Simulation summary

r2SCAN+rVV10 run on polar Pca2₁ Hf₀.₅Zr₀.₅O₂ with cation-site fractions of 6.25% Y and 6.25% Ta, zero external stress, random alloy modelled by one Hf₁₄Zr₁₄Y₂Ta₂O₆₄ SQS finished: mass density = 8.232 g cm⁻³, effective infrared-active mode frequency = 304 cm-1